Computed values

crystal  case  method  remark  Hf 4f7/2 binding energy (referenced to the vacuum level of the adsorbate-free surface, calibrated to one measured line) [eV]
hydroxylated monoclinic HfO2(001), with 7.6 bridging OH per nm²  surface Hf atom (bonded to 6 O, and to O of the adsorbate; 1.1 Å below the adsorbate-free surface's top heavy atom) beside intact adsorbed MeOH, coverage 0.95 per nm²  HSE06 ΔSCF on r²SCAN+rVV10 geometries  its lab check passed, but had no case like this; its calibration, in a metal, may not carry over; less sure for a transition metal in a compound  21.45